Crystal	Symmetry	Method	Result
K₂NpF₈	I4/mmm, #139	r2SCAN meta-GGA	cell volume per atom 19.3 Å^3/atom
Ni₈Ga₂P	Immm, #71	r2SCAN meta-GGA	Re εr at 633 nm wavelength -6.4; imaginary permittivity ε″ at 633 nm 16